DFT results

## dissociation of gaseous AsHI⁺ into AsI and H⁺
ωB97M-V//ωB97X-D3(BJ) results
remark: not checked against measurements
dissociation energy at 0 K: 7.70 eV

## gas-phase dissociation AsH2(iPr)⁺ → AsH(iPr)⁺ (rearranged) + H
ωB97M-V//ωB97X-D3(BJ) results
remark: not checked against measurements
dissociation energy at 0 K: 2.16 eV

## gas-phase dissociation Ga(OAc)2⁻ (rearranged) → Ga(OAc)⁻ + OAc
ωB97M-V//ωB97X-D3(BJ) results
remark: not checked against measurements
dissociation energy at 0 K: 4.72 eV

## gas-phase dissociation HfCpF3⁺ → HfCpF2⁺ + F
ωB97M-V//ωB97X-D3(BJ) results
remark: not checked against measurements
dissociation energy at 0 K: 4.12 eV

## dissociation of gaseous GeOCl⁺ into GeO and Cl⁺
ωB97M-V//ωB97X-D3(BJ) results
remark: not checked against measurements
dissociation energy at 0 K: 4.85 eV

## dissociation of gaseous SiHFBrI⁺ into SiHFI and Br⁺
ωB97M-V//ωB97X-D3(BJ) results
remark: not checked against measurements
dissociation energy at 0 K: 5.82 eV

## gas-phase dissociation CoCp(CO)(PH3)⁻ → CoCp(CO)⁻ + PH3
ωB97M-V//ωB97X-D3(BJ) results
remark: not checked against measurements; the double hybrid and the other functionals disagree; spin-contaminated
dissociation energy at 0 K: 0.20 eV

## dissociation of gaseous C3F3⁺ into CFCCF and F⁺, parent molecule: trifluoropropargyl radical
ωB97M-V//ωB97X-D3(BJ) results
remark: not checked against measurements; a ground state's spin is unsure
dissociation energy at 0 K: 14.04 eV

## dissociation of gaseous HfClBr⁺ into HfBr and Cl⁺
ωB97M-V//ωB97X-D3(BJ) results
remark: not checked against measurements
dissociation energy at 0 K: 10.67 eV

## gas-phase dissociation Mo(acac)2⁺ → Mo(acac)⁺ + acac, acac: acetylacetonato
ωB97M-V//ωB97X-D3(BJ) results
remark: not checked against measurements
dissociation energy at 0 K: 4.86 eV

## gas-phase dissociation BMe2(O2CH)⁺ → BMe(O2CH) + CH3⁺
ωB97M-V//ωB97X-D3(BJ) results
remark: not checked against measurements
dissociation energy at 0 K: 3.37 eV

## gas-phase dissociation 1,4-C6H4(NH2)2⁺ → C6H7N2 (SMILES [NH]c1ccc(N)cc1) + H⁺, parent molecule: 1,4-diaminobenzene
ωB97M-V//ωB97X-D3(BJ) results
remark: not checked against measurements
dissociation energy at 0 K: 10.52 eV

## bond cleavage in isolated YH2(NH2)⁻ giving YH2 + NH2⁻
ωB97M-V//ωB97X-D3(BJ) results
remark: not checked against measurements
dissociation energy at 0 K: 4.21 eV

## gas-phase dissociation NiF(dmamp)⁺ → NiF⁺ + dmamp, dmamp: 1-dimethylamino-2-methyl-2-propoxo
ωB97M-V//ωB97X-D3(BJ) results
remark: not checked against measurements
dissociation energy at 0 K: 5.39 eV

## the gas-phase dissociation SiH2(OEt)⁺ → SiH(OEt)⁺ + H
ωB97M-V//ωB97X-D3(BJ) results
remark: not checked against measurements
dissociation energy at 0 K: 3.70 eV

## the gas-phase dissociation GeCpMe3⁺ → GeMe3⁺ + Cp
ωB97M-V//ωB97X-D3(BJ) results
remark: not checked against measurements
dissociation energy at 0 K: 1.38 eV